Simulation summary

crystal	symmetry	system	method	remark	result
Ga4TiO8 (gallium titanium oxide)	#12	P = 6 GPa	r2SCAN meta-GGA	doubtful	CBM effective mass 1.33 m0
V4Co5Sb5 (vanadium cobalt antimonide)	#82	+1% equibiaxial strain in (100)	DFT (PBEsol)	-	atomic volume 16.6 Å^3/atom
Y2FeC (yttrium iron carbide)	#71	-1% equibiaxial strain in (001)	SOGGA	-	density of states within about 0.2 eV of the Fermi energy 0.783 states/eV per atom; average Fermi velocity 3.048 10⁵ m/s; spin polarisation near the Fermi level 6.66 %; highest spin moment of any atom 0.804 Bohr magnetons; E_strain 2.824 meV per atom; avg. in-plane stress (+ = tension) -2.280 GPa
Ru-Cu compound Ru3Cu7	#8	-	DFT (PBEsol)	-	density 10.24 g cm⁻³; nearest-neighbor distance averaged over all atoms 2.517 Å; a-axis lattice constant 15.56 Å; cell parameter along the b axis 2.632 Å; lattice parameter c 6.100 Å; lattice angle β of the conventional cell 103.9 degrees